Simulation summary

near-interfacial O_i defect in an a-SiO2/a-InGaZnO4 stack, 1.7 Å into the amorphous InGaZnO4 from interface 2, bonded to 1 O at charge +2, bonded to 1 Ga + 1 In + 1 Zn at charge -2
functional: HSE
remark: one site in one model; a metastable level; not converged with the cell's size; this method missed its lab check; includes rebonding
vertical level above valence band of amorphous InGaZnO4 (charge -1 to -2): 3.52 eV
relaxation energy after the vertical transition (charge -1 to -2): 2.02 eV
vertical level above valence band of amorphous InGaZnO4 (charge -2 to -1): 0.21 eV
relaxation energy after the vertical transition (charge -2 to -1): 1.28 eV
mass-weighted displacement ΔQ between the charge states (-1/-2): 23.4 amu^½ Å

O-vacancy defect near the interface of an amorphous HfO2 film on amorphous InGaZnO4, z = 4.0 Å into a-InGaZnO4 (z = 0 at interface 1), bonding neighbors: 3 Ga
functional: HSE
remark: one site in one model; one charge is only metastable; the glass itself may hold the carrier; includes a wider rearrangement of the stack; not converged with the cell's size; a lower structure may be missing; this method missed its lab check; includes rebonding
vertical level above valence band of amorphous InGaZnO4 (charge +1 to +2): 1.25 eV
relaxation energy after the vertical transition (charge +1 to +2): 2.30 eV
mass-weighted displacement ΔQ between the charge states (+2/+1): 25.3 amu^½ Å

an O vacancy near the interface of amorphous Al2O3 on amorphous InGaZnO4, 2.4 Å into the amorphous InGaZnO4 from interface 1, at a site bonded to 2 Ga + 1 Zn
functional: HSE
remark: one site in one model; a metastable level; the glass itself may hold the carrier; this method missed its lab check; includes rebonding
vertical level above valence band of amorphous InGaZnO4 (charge +1 to 0): 3.13 eV
relaxation energy after the vertical transition (charge +1 to 0): 0.78 eV
vertical level above valence band of amorphous InGaZnO4 (charge 0 to +1): 1.04 eV
relaxation energy after the vertical transition (charge 0 to +1): 1.32 eV
mass-weighted displacement ΔQ between the charge states (+1/0): 4.7 amu^½ Å